First-principles data

We ran r²SCAN on a Cl_Sb center in aluminum antimonide (uncharged defect, chlorine relaxed away from the ideal site, effectively an interstitial with an adjacent vacancy) and found that its distance r(Cl–Al) to the 2 nearest Al atoms adjacent to Cl or to its site before relaxation is 2.38 Å, its spring constant for stretching between chlorine and each of the 2 closest aluminum atoms adjacent to it or to its initial position is 1.5 eV/Å², its interatomic distance between Cl and the 3rd through 4th nearest of the aluminum atoms neighboring it or its unrelaxed position is 3.24 Å and its radial force constant for the 3rd to 4th shortest Cl–Al contacts (counting Al atoms neighbouring Cl or its unrelaxed site) is 0.4 eV/Å².
We ran r2SCAN ΔSCF on r2SCAN+rVV10 geometries on an O atom (bonded to C, and to Al of the surface) of intact adsorbed hexafluoroacetylacetone (enol) on amorphous Al₂O₃ surface with F at an areal density of 7.2 atoms/nm² (surface coverage 0.90 nm⁻²) (remark: not checked against measurements; one small patch, and a learned potential made the glass; the surface is metastable, as it has a lower form) and found that its O 1s XPS binding-energy shift relative to O bonded to C in gaseous 1,1,1,5,5,5-hexafluoro-2,4-pentanedione is 0.45 eV, its initial-state part of the O 1s shift (relative to O bonded to C in gaseous Hhfac) is 1.19 eV and its final-state (screening) contribution to the O 1s core-level binding-energy shift relative to O bonded to C in gaseous Hhfac is -0.74 eV.
We ran PBEsol on r2SCAN geometries on Ta migration by the vacancy mechanism in IrSi (Pnma) (on Ir's site, paired with a vacancy of Ir, axes b < a < c) (remark: not checked against measurements) and found that its solute–vacancy binding energy (positive = attractive) is 0.21 eV.
We ran DD-RSH-CAM on a Gd_Be center in wurtzite beryllium oxide (remark: the carriers may be the host's own; this method missed its lab check on levels) and found that its zero-phonon line for hole capture in charge state 0 is 9.05 eV, its relaxation energy for hole capture in charge state 0 is 1.13 eV, its mean phonon energy ħω for hole capture at q = 0 is 107 meV, its lower bound on the electron–phonon coupling strength (Huang–Rhys S) for hole capture at defect charge 0 is 10.6, its classical energy barrier for hole capture by multiphonon emission at charge 0 is 13.83 eV and its luminescence peak if a centre of charge 0 captures a hole radiatively is 7.91 eV.
When the reaction RuHF4* + H* → RuF4* + H2* on Al/Ru-terminated RuAl(110) is calculated with harmonic transition-state theory on r2SCAN+rVV10//rev-vdW-DF2 (remark: the same calculation in rev-vdW-DF2 missed its lab check on barriers; only an estimate, as no saddle converged; the slab's lower magnetic state isn't used), the log10 of the forward rate constant in s⁻¹ at 200 °C, per site at unit coverages is 0.3, the log10 of the forward rate constant in s⁻¹ at 300 °C, per site at unit coverages is 2.6 and the log10 of the forward rate constant in s⁻¹ at 400 °C, per site at unit coverages is 4.3.
We ran r²SCAN on a Cl_O center in bixbyite indium(III) oxide (Ia-3) (charge +1, C1 symmetry, atom: the defect's Cl, with 4 In and 4 O as neighbours) and found that its maximum eigenvalue of the atom's 3×3 on-site Hessian block (all other atoms frozen) is 18.3 eV/Å², its on-site IFC (intermediate axis, other atoms fixed) is 7.00 eV/Å² and its self-force constant along the softest principal axis with the rest of the lattice frozen is 6.06 eV/Å².
When V_O near the orthorhombic HfO₂(100)/amorphous Al₂O₃ interface (distance to interface 2 = 1.9 Å, in a-Al₂O₃, Al coordination number 3) is calculated with TASK (remark: one site in one model; a metastable level in HSE06; not converged with the cell's size; the same calculation in HSE06 missed its lab check), the ε(+1/0) above the valence band of orthorhombic-phase HfO₂ is 2.68 eV.
We ran r²SCAN on an In atom (bonded to 6 O; 2.98 Å from the defect) at interstitial H (charge +1; as a hydroxyl; nearest metals In at 2.4 Å, In at 2.4 Å, In at 2.7 Å, Ga at 2.7 Å and Ga at 2.9 Å) in amorphous In-Ga-O with In:Ga = 2:1 (remark: not checked against measurements; a learned potential made the glass; without the cell's charged background, about 0.2 eV higher per unit of positive charge; with the core hole its sign may differ) and found that its In 1s binding energy shift without final-state effects, relative to the In average in the defect-free film is -0.35 eV and its defect-induced initial-state shift in the In 1s binding energy of the same atom is 0.07 eV.
When Cu on Si's site near the interface of pseudomorphic Si0.75Ge0.25 on Si(001) (d = 2.0 Å from interface 1 into Si₀.₇₅Ge₀.₂₅, NN: 4 Si) is calculated with HSE (remark: one site in one model), the total spin magnetization in charge state +1 is 0.00 μB, the shortest bond distance from the Cu atom, to a neighbouring Si, charge state +1 is 2.343 Å and the IAO charge on the copper atom (q = +1) is 0.63 e.
We ran PBEsol (partly with r2SCAN force constants) + T-matrix and Boltzmann transport on a Cl_C center in β-silicon carbide (net charge +2, 1 unpaired e⁻, 1E20 defects/cc, free-carrier scattering omitted) (remark: the same calculation in r2SCAN missed its lab check on dopants that give free carriers; the defect's scattering is probably a little low; leaves out scattering by the defect's spin or reorientation; may not be converged in the phonon mesh; from a small supercell, whose images affect the defect strongly) and found that its lattice thermal conductivity κL at 300 K including only the force-constant perturbation of the defect is 254 W/(m K).
When the reaction Ni(CH2CHCH2)(Cp)* → Ni(CH2CHCH)(Cp)* + H* on Ni/Si-terminated NiSi(111) precovered with 4.3 I per nm² (surface cell area 1.16 nm²) is calculated with RPBE//rev-vdW-DF2 (remark: the layer rearranges into a higher form than its reference, and a lower one may exist; the reactant is unbound in this method, so this means little), the barrier height from the adsorbed reactant to the transition state is 1.05 eV.
When an O atom (neighbours Ga at 1.81 Å (which has 4 O), Ga at 1.82 Å (4 O), Zn at 2.03 Å (5 O)) in amorphous Ga-Zn oxide (Ga:Zn = 1:1) (defect-free, quenched sample 5) is calculated with HSE06 ΔSCF on r2SCAN geometries (remark: not checked against measurements; a learned potential made the glass), the oxygen 1s core-level binding energy minus its mean value in the film without defects is 0.01 eV.